* Re-doped In2O3 (Ia-3, 9.5×10²⁰ cm⁻³, 3.12% of In sites substituted), periodic array of neutral dopants, site beside 6 O, at the undoped r2SCAN lattice, site symmetry -3, no spin-orbit coupling: r2SCAN meta-GGA (remark: not checked against measurements) average minority-spin Re d-level energy in the conduction band above the valence-band edge 3.88 eV, E − EV at the bottom of the minority-spin Re d conduction-band level 3.66 eV, upper band edge of the Re d level (minority spin) in the CB above the VB edge 4.21 eV, occupancy of the minority-spin Re d level in the conduction band 0.0 %, share on Re of the minority-spin Re d level in the conduction band 60 %